DFT results

At the BEEF-vdW level, substitutional Sn on the In site in In₃Ag₂RhLa₃ (space group P31m) (1 in 9) shows an energy of substitution of -0.43 eV. At the LDA level, the (110) surface of ScNi2Zn (space group P4/mmm) (4.4 Å film) (remark: doubtful: it includes the strain energy of another functional's geometry) shows a surface energy γ of 1.58 J/m2. At the HSE06 level, substitutional Mo on the Hf site in Pd₉NbHf₂ (space group P4/mmm) (1 in 4) shows an energy of substitution of 3.02 eV. According to PBEsol+DMFT, substitutional Ge on the In site in InZnCo₂Ir₂Ti₂ (space group P-4m2) (1 in 4) has a largest long-lived d-shell local moment in the paramagnetic state of 0.562 μB and a largest instantaneous d-shell magnetic moment of 1.568 μB. According to HSE06, the (001) surface of CsAuTeSe2 (space group C2/c) (7.3 Å film) has an average nearest-neighbour interatomic distance of 2.683 Å, a height difference between the highest and lowest nuclei in the film of 6.582 Å and a min. internuclear distance of 2.411 Å. According to rVV10, an ultrathin sheet of Bi₂BaO₄ (space group C2/m) (1 layer) has an electron affinity χ of 1.93 eV. At the BEEF-vdW level, Mg2ZrIr3 (space group Cmmm) shows a formation energy per atom of -0.66 eV/atom. According to HSE06, substitutional Se on the Te site (site 4 of 4) in Zn₃HgTe₄ (space group P1) (1 in 16) has an energy of substitution of -0.22 eV. According to r2SCAN, a slab model of the (100) surface of Zn₃Pt (about 8 Å thick, with Pd for the outermost Pt) (remark: doubtful) has an electronic density of states near the Fermi level (within about 0.2 eV) of 0.258 states/eV per atom. According to HSE12+SOC, a slab model of the (100) surface of AlAgO₂ (about 11 Å thick) has an IP of 6.46 eV. According to HSE06+D3(BJ), substitutional P on the S site (next to 2 Ta and 1 Zr) in ZrTaS₄ (space group P2/m) (1 in 16) (remark: doubtful: the average over energy may be far from the value at the Fermi level itself, and can even change the other way) has an electronic density of states near the Fermi level (within about 0.4 eV) of 0.281 states/eV per atom. At the r2SCAN level, substitutional P on the S site (site 2 of 2) in AlY₄S₃ (space group Cmmm) (1 in 12) shows an energy of substitution of 0.78 eV. At the r2SCAN level, the (010) surface of LaScC (space group Pmmn) (9.2 Å film) shows a surface energy γ of 0.91 J/m2. At the HSE12s+SOC level, a (110) slab of InZnPt (space group F-43m) (6.5 Å film) shows a computed Eg of 0.00 eV. At the PBEsol level, substitutional In on the Pb site (site 3 of 3) in Sn₂TiPb₃O₉ (space group P3m1) (1 in 6) (remark: doubtful) shows a total spin moment per cell of 0.440 μB and a max. atomic spin moment ms of 0.180 μB. At the HSE06 level, a (110) slab of Sc₈C₂O (space group C2/m) (16.8 Å film) (remark: doubtful: it includes the strain energy of another functional's geometry) shows a surface energy γ of 1.42 J/m2.